Simulation summary

crystal	space group	case	functional	Γ_4ph/Γ_total of heat-carrying modes (300 K, BTE, HSE06) [%]	phonon mean free path at 50% cumulative lattice thermal conductivity at 300 K (BTE, HSE06) [nm]
Cu₂HgSnSe₃S	Cm	temperature: 300	HSE	26.1	130.6
α-manganese sulfate	-	temperature: 300	HSE	16.0	8.2
Sr₂CuTeO₆ (strontium copper tellurate)	I4/m	temperature: 300	HSE	19.1	6.3
AgCoF₆	P1̄	temperature: 300	HSE	22.6	13.9
MnZrO3	R3c	temperature: 300	HSE	9.0	45.7
VSiO3	R-3	temperature: 300	HSE	1.6	76.9
CrZrO₄	C2/c	temperature: 300	HSE	4.9	18.8
CuPtF₆	P1̄	temperature: 300	HSE	10.5	9.9
Sn₂Te₃	R3̄m	-	HSE06+D3	7.8	13.3
LiVF₃	R3c	temperature: 300	HSE	27.9	9.4
MgNi₄O₈	R3̄m	temperature: 300	HSE	3.0	74.1
Mn₃Ga₂O₈	C2/m	temperature: 300	HSE	10.6	58.6
Hf2MoO6	P-1	temperature: 300	HSE	2.4	69.9
double perovskite strontium nickel molybdate	I4/m	temperature: 300	HSE	19.4	2.3
Si₂Te	Cmcm	temperature: 300	HSE06+D3	13.0	26.1
stannite-type Cu₂HgGeTe₄	-	temperature: 300	HSE	18.4	109.2